Calculated properties

When the Pd$_{4}$Sc$_{2}$YZn (11-20) surface [R-3m] (9.1 Å thick film) is calculated with HISS (remark: doubtful: it includes the strain energy of another functional's geometry), the surface energy σ is 1.19 J/m^2. When Cu$_{2}$O$_{10}$P$_{2}$U [C2/m] is calculated with PBEsol+SOC, the calculated widest gap in the density of states around E$_{F}$ is 0.540 eV and the calculated energy gap between occupied and unoccupied states is 0.458 eV. We ran HSE06 on neutral H$_\text{i}$ in F$_{6}$MnRa$_{2}$ [P-3m1] (27-atom cell, chemical potentials of the pure elements) (remark: doubtful: it includes the strain energy of another functional's geometry) and found that its defect formation energy is 2.83 eV. We ran HSE06 on As$_{3}$Cd$_{2}$PPb$_{2}$ [C2] and found that its cell volume per atom is 29.1 A^3/atom. We ran r2SCAN+rVV10 on neutral v$_\text{Fe}$ in CuFeGa$_{2}$Hf$_{2}$Ir$_{2}$ [P-4m2] (32-atom supercell) and found that its N(E) within ~0.4 eV of E$_{F}$ is 0.474 states/eV per atom, its spin polarization ratio near the Fermi energy is -2.20 %, its total magnetic moment per cell is 3.625 Bohr magnetons and its highest spin moment of any atom is 2.227 Bohr magnetons. When Bi substituting for Si (site 1 of 3) in SnSi7Ge8 [P3m1] (7.14% Bi) is calculated with r2SCAN, the cell parameter a is 7.999 Å, the c-axis length is 6.567 Å, the average bond length at the dopant site (4 nearest neighbors) is 2.710 Å and the volume change per atom is 2.926 %. We ran PBEsol on the Ag$_{4}$Zr (001) surface [Immm] (7.3 Å thick film) and found that its WF is 3.55 eV. When F$_\text{O}$ in barium ruthenate [P6$_{3}$mc] (8.33% F doping) is calculated with r2SCAN, the average bond length at the dopant site (2 nearest neighbors) is 2.170 Å. We ran MACE-MPA-0 (machine-learned potential) on La$_{3}$Sn$_{2}$Zn$_{2}$ [Immm] and found that its ΔH$_{f}$ is -0.64 eV per atom. We ran PBEsol on Cd$_{2}$MgO$_{4}$Zn [C2/m] and found that its bulk modulus K is 156 GPa. When the (010) surface of Zr2FeSi2 [C2/m] (5.8 Å film) is calculated with r2SCAN, the WF is 4.09 eV. We ran r2SCAN+D3(BJ) on neutral v$_\text{Ga}$ (site 5 of 6) in Ga$_{3}$InSe$_{3}$Te [P1] (32-atom supercell) and found that its average outward breathing displacement of the defect's nearest neighbours is -0.251 Å and its largest displacement of a host atom is 1.166 Å.